1. Pt3Zn2 (space group R-3m), (10-11) surface, 9.7 Å film: r2SCAN mean distance to the nearest neighbour 2.536 Å, distance between the film's outermost nuclei 9.228 Å, shortest distance between two atoms 2.495 Å
2. B1 TiC, silver on the titanium site, 1 in 16: r2SCAN lattice constant a 4.345 Å, mean distance from the doped site to its 6 nearest neighbours 2.256 Å, change in volume per atom 1.176 %
3. AgCu2Al (space group P4mm), neutral Al vacancy, 32-atom cell: r²SCAN+SOC density of states within about 0.4 eV of the Fermi level 0.276 states/eV per atom
4. Ga2Si2O7 (space group P2_1/c), lead on the gallium site, 1 in 8: r²SCAN+rVV10 calculated widest gap near the Fermi level 2.574 eV, calculated gap between filled and empty levels 0.373 eV
5. SrAgVTe3 (010) (space group P2_1/m), 4.2 Å film: r2SCAN largest spin moment on one atom 2.084 μB
6. NbMnRuIr (space group F-43m), neutral iridium-on-ruthenium antisite defect, 32-atom cell: r2SCAN density of states within about 0.4 eV of the Fermi level 0.307 states/eV per atom, spin polarisation near the Fermi level 19.59 %, net spin moment of the cell 39.19 μB, largest spin moment on one atom 4.037 μB
7. TiNb4C4 (space group I4/m), neutral niobium-on-titanium antisite defect, 36-atom cell, from the pure elements: r2SCAN formation energy 0.7 eV
8. L21 FeCo2Ga: PBEsol (remark: doubtful: the average over energy may be far from the value at the Fermi level itself, and can even change the other way) density of states within about 0.4 eV of the Fermi level 0.480 states/eV per atom, spin polarisation near the Fermi level -8.43 %
9. SnSi4C5 (space group Cm), aluminum on the silicon site (site 1 of 4), 1 in 12: WC calculated widest gap near the Fermi level 1.031 eV, calculated gap between filled and empty levels 0.000 eV
10. Hf3Rh2In3 (space group P-62m): r2SCAN volume 20 Å³/atom
11. Cs2TaBr6 (space group Fm-3m): MACE-MPA-0 (machine-learned potential) (remark: without LO-TO splitting) highest zone-center phonon frequency 189 cm-1
12. HfZr2TiSi8 (space group Amm2), niobium on the zirconium site, 1 in 8: TM (remark: doubtful: it includes the strain energy of another functional's geometry) substitution energy 0.8 eV
13. TaMoS3Se (space group R3m), As substituting for Se, 1 in 4: optB88-vdW substitution energy 1.5 eV
14. Au7GaSn2Sb2 (space group I4/mmm), neutral Au vacancy (10-fold site), 24-atom cell, from the pure elements: BEEF-vdW (remark: doubtful: it includes the strain energy of another functional's geometry) formation energy -0.5 eV
15. AlB2-type GdB2 (11-20), 6.5 Å film: HSE06 (remark: doubtful: it includes the strain energy of another functional's geometry) surface energy 1.8 J/m2
16. Ba3Al5 (space group P6_3/mmc), indium on the aluminum site (3-fold site), 1 in 20: r2SCAN density of states within about 0.4 eV of the Fermi level 0.427 states/eV per atom
17. Al2Ga4Te3S3 (space group Cm): PET-OMat-S+D3(BJ) (machine-learned potential) bulk modulus 26 GPa
18. MgZr3N (space group Cmcm), titanium on the zirconium site (15-fold site), 1 in 18: HISS density of states within about 0.4 eV of the Fermi level 0.437 states/eV per atom
19. BaAlSnH (space group P3m1), neutral vacancy on the tin sublattice, 36-atom cell: r2SCAN mean outward shift of the defect site's first shell of neighbours -0.173 Å, largest shift of a host atom 0.285 Å
20. orthorhombic TlO4Cl (001) (space group Pnma), 7.5 Å film: HSE06 calculated band gap 6.4 eV
21. TiPt7 (space group C2/m), Sc substituting for Ti, 1 in 4: r²SCAN+SOC density of states within about 0.4 eV of the Fermi level 0.790 states/eV per atom
22. InGa2As2Sb (100) (space group I-4m2), 6.3 Å film: HSE12 calculated band gap 0.8 eV
23. Na2ZrCl6 (space group R-3), isolated sheet, 2 layers: HSEsol ionization energy 9.1 eV
24. Ti2V10CrMo3 (space group Pmmm): PBEsol calculated band gap 0.0 eV
25. TiRh4Zn2Ge (space group P4/mmm), silicon on the germanium site, 1 in 4: PBEsol substitution energy -0.7 eV
26. CaCu2Al (space group R3m), (11-20) surface, 10.4 Å film: SevenNet-0 (machine-learned potential) surface energy 0.9 J/m2
27. InGa2Al3Sb6 (space group Cm), neutral H interstitial, 36-atom cell: HSE06 calculated widest gap near the Fermi level 0.841 eV, calculated gap between filled and empty levels 0.000 eV
28. CoPdGe2Si2 (space group R3m), (11-20) surface, 4.0 Å film: HSE06 calculated band gap 0.0 eV
29. L1₁-ordered PtCu, titanium on the platinum site, 1 in 16: r²SCAN+SOC density of states within about 0.4 eV of the Fermi level 0.505 states/eV per atom
30. Ag5CuSn2 (space group Fmm2), gold on the silver site (site 2 of 5), 1 in 20: r²SCAN+rVV10 density of states within about 0.4 eV of the Fermi level 0.263 states/eV per atom
31. Sr4MgZnSb4 (space group Cm): MACE-MPA-0+D3(BJ) (machine-learned potential) (remark: doubtful: it relaxed to a cell whose proportions differ from the given one's by over 8%) volume 31 Å³/atom
32. YIr2Si2 (space group Cmme), zirconium on the yttrium site, 1 in 6: LAK density of states within about 0.4 eV of the Fermi level 0.405 states/eV per atom